DFT results

low-density amorphous InGaZnO4 (5.24 g/cm³), In atom (with a share of the trapped electrons; neighbours O at 2.13, 2.14, 2.21 and 2.24 Å; nearest metal In at 2.81 Å; 1.72 Å from the defect) at an O vacancy (charge 0; the missing O was bonded to 2 In and 1 Ga; nearest metals In at 1.7 Å, In at 1.8 Å, Ga at 2.2 Å, Ga at 2.9 Å and In at 3.4 Å) by HSE06 ΔSCF on r2SCAN geometries (remark: not checked against measurements; a learned potential made the glass) => indium 3d core-level binding energy minus its mean value in the film without defects -0.70 eV
theta-Al2O3, nitrogen on the oxygen site (N_{O}), charge +2, spin 1/2, on the O site with 3 Al at a mean 1.83 Å, about C1 symmetry, nucleus: O with 4 Al at 1.81 to 2.10 Å, 3.01 Å from the atom with the most spin by DD-PBE0 on HSE06 geometries => ¹⁷O hyperfine coupling (Axx + Ayy + Azz)/3 -3.56 MHz, ¹⁷O dipolar hyperfine coupling T (A∥ = a_iso + 2T) -2.08 MHz, eQV_zz/h at the ¹⁷O nucleus -1.12 MHz, Voronoi spin population of the atom 0.011 electrons
α-cristobalite SiO2(101) surface with 4.9 single silanol groups per nm², band of the bend of OH bonded to Si (mixed with the rock of CH3 bonded to N; the higher in wavenumber of 2 such; one mode per cell) at the reacting site before the step O-Hf(C5H5)(NMe2)2* → O-HfH(C5H5)(NMe2)* + MeN=CH2 (earlier: HfCp(NMe2)3 binds at O-H and loses NMe2 as HNMe2), computational cell 1.6 nm² in area by r2SCAN+rVV10 => contribution of the assigned motion to the band 48 %
the aqueous cleavage of the Ga-P bond of Ga(OH)2(H2O)-PH2 (a cluster model of GaP) by water, 1 further explicit water, in pure water, hydrolysis by ωB97M-V/SMD//B3LYP-D4 (remark: this method missed its lab check; the metal has fewer neighbors than in many solids, so may react far more easily than its film; the metal may hold too few waters; ωB97M-V's barriers on metals are below measured ones) => gas-phase electronic energy component of the Gibbs free energy of activation at 25 °C 10.2 kJ mol⁻¹, continuum solvation contribution to the Gibbs energy of activation at 25 °C 28.0 kJ mol⁻¹, ZPE correction to the activation free energy at 25 °C -3.4 kJ mol⁻¹, thermal enthalpy contribution to the Gibbs free energy of activation at 25 °C -5.0 kJ mol⁻¹, activation entropy term −TΔS‡ at 25 °C 45.5 kJ mol⁻¹
layered hexagonal (held flat) GaN with Zn on 16.7% of the cation sites and Ta on 8.33% of the cation sites, stress-free, one quasi-random Ga36Zn8Ta4N48 cell by DFT (LDA) (remark: not checked against measurements) => a-axis lattice constant 3.321 Å, lattice parameter c 4.630 Å
second intermediate in the aqueous cleavage of the Si-Si bond of Si(OH)3-SiH3 (a cluster model of silicon) by NH3, 3 further explicit waters, etchant at 1 mol/L, associative path; at this point: with the bond broken and a new group on the center by B3LYP-D4/C-PCM => Si-Si bond distance (bond to the leaving group) 4.109 Å, Si-N bond length (entering group) 1.837 Å, angle between the newly bound group and the leaving group at the reaction center 71 degrees
free pair of neutral iodine and cesium atoms, lowest state found, E(AB) − E(A) − E(B) by scalar-relativistic ωB97M-V (remark: not checked against measurements) => interatomic potential at 0.8 Å 818.4 eV, interatomic potential at 0.9 Å 531.0 eV, interatomic potential at 1 Å 351.1 eV, interatomic potential at 1.1 Å 239.4 eV, interatomic potential at 1.2 Å 167.8 eV, interatomic potential at 1.3 Å 119.9 eV
gaseous VBr2, name: vanadium dibromide by ωB97M-V//ωB97X-D3(BJ) (remark: not checked against measurements) => vertical IE 9.36 eV, AIE 9.02 eV, vertical electron affinity EA_v 1.61 eV, electron affinity (adiabatic) 1.78 eV, anion VDE 1.97 eV
amorphous InGaZnO_x (In/Ga/Zn molar ratio 1/1/2), In atom (bonded to 5 O and 1 H; to 5 O without the defect; 2.42 Å from the defect) at interstitial H (charge -1; as H on metal; nearest metals Ga at 1.6 Å, Ga at 2.4 Å, In at 2.4 Å, Zn at 2.5 Å and Zn at 3.2 Å) by DFT-r2SCAN (remark: such values missed their lab check, which had only other elements; a learned potential made the glass; usually not the lowest form at this charge; the sign means little, as η is near 1) => quadrupole coupling constant C_Q of ¹¹⁵In 212 MHz, EFG asymmetry parameter η 0.94
CaCoSi [P4/nmm], r2SCAN structure by DFT-HSE06 (remark: without dispersion, so weakly bound layers or chains may lie too far apart) => ballistic conductance per unit area across the (001) plane 0.474 ×10¹⁵ S/m², ballistic conductance per unit area across the (100) plane 0.389 ×10¹⁵ S/m², ballistic conductance per unit area across the (110) plane 0.439 ×10¹⁵ S/m², ballistic conductance per unit area across the (101) plane 0.437 ×10¹⁵ S/m², ballistic conductance per unit area across the (111) plane 0.449 ×10¹⁵ S/m²
gaseous RhCp(py), name: (cyclopentadienyl)(pyridine)rhodium by B2GP-PLYP-D3(BJ)//ωB97X-D3(BJ) (remark: not checked against measurements; lacks the spin-orbit correction) => vertical detachment energy of the isomerized anion 1.92 eV
stepped Si(001)-(2×1) with nonrebonded SB steps, H-terminated except at the reaction site, reaction H2O(g) → OH* + H* (dissociative adsorption) at two neighbouring atoms of a step's edge (bare Si and bare Si), slab model with a 4.73 nm² lateral cell by r2SCAN+rVV10 => d(O–Si) at the TS (bond formed) 1.82 Å, d(H–Si) at the TS (bond formed) 1.99 Å, d(O–H) at the TS (bond cleaved) 1.18 Å, lower limit of the transition-state imaginary frequency 929 cm-1
Co [Fm-3m], unsupported 1.4-nm-thick nanosheet with (111) faces, made, 7-layer slab by RPBE on rescaled PBEsol geometries => highest atom-resolved magnetic moment 1.77 μ_B, lowest site magnetic moment (largest moment taken as positive) 1.70 μ_B, summed site magnetic moments Σm_i per 7-atom cell 12.10 μ_B
[Cd(C2H7NO)(H2O)4]²⁺(aq), octahedral, singlet, ligand bound by 1 alcohol OH and 1 amine N, protonated at coordinated alcohol O; ligand, in any protonation state: ethanolamine by B3LYP-D4/C-PCM with no outer waters => r(O–H) for the most positive H 0.971 Å, zero-point energy (ZPE) 514.9 kJ mol⁻¹, coordination number of cadmium 6
third transition state in the aqueous cleavage of the Si-O bond of SiF3-OGe(OH)3 (a cluster model of SiGe's oxide) by F⁻, 3 further explicit waters, etchant at 1 mol/L, associative path; at this point: 3 H transfers by B3LYP-D4/C-PCM => Si–O_LG distance (LG: leaving group) 1.799 Å, unsigned wavenumber of the imaginary mode 589 cm-1
an extra Ru atom in hydrogenated amorphous silicon carbonitride (SiCN:H) with 39% H, charge 0, mean over cells by DFT-r2SCAN (remark: the glass is a bond-switching model; an electronic state is unsure; a saddle is unconfirmed) => Bader charge of ruthenium (Ru) at the saddle point of the diffusion hop -0.01 e, total spin moment at the transition state (TS) of the hop 0 μ_B, closest-atom distance from Ru in the transition-state configuration for migration 1.56 Å, strain energy of the amorphous host at the migration saddle point 6.51 eV